compound	space group	case	method	result
In2SeS	R3m	sheet, 1 layer	PBE+D3(BJ)	energy of cleavage 0.3 J/m^2
MoTiN	P3m1	neutral missing titanium atom (VTi), 27 atoms per supercell, pure elements as reference	r²SCAN	ΔE_f 3.6 eV